Task: estimate the HSE06 hybrid DFT result for a neutral Co vacancy in ScHfCo4 in F-43m (24-atom cell, from the pure elements) (remark: doubtful: it includes the strain energy of another functional's geometry).
Answer: ΔE_f -8.74 eV

Q: What does rMS-RPBEl give for a neutral zirconium vacancy in Zr2VAl3 in No. 166 (24-atom cell, from the pure elements) (remark: doubtful: it includes the strain energy of another functional's geometry)?
A: The ΔE_f is 2.91 eV.